We ran r²SCAN+D3(BJ)+SOC on La₂Ir₃CuZn₄ [P4̄m2] (lattice fixed to that of La₂Ir₃CuAl₄) and found that its calculated bandgap is 0.00 eV.